{"formula": "BeCs₂GeO₄", "sg": "Fddd", "xc": "DFT (r2SCAN)", "band gap E_g neglecting spin-orbit coupling (r2SCAN) [eV]": 4.58}